{"compound": "tetragonal Ru₂Al₃", "space_group": "I4/mmm, no. 139", "system": "Ar in an interstitial position (Arᵢ), p(Ar) = 1 bar, compound formation neglected", "method": "r2SCAN+rVV10 on rescaled r2SCAN geometries", "remark": "not checked against measurements; the small cell strains the interstitial, raising its energy", "log10 of the solubility in Ar atoms per host atom (100 °C)": -156.3, "log10 of the solubility in Ar atoms per host atom (400 °C)": -89.9, "log10 of the solubility in Ar atoms per host atom (800 °C)": -59.1}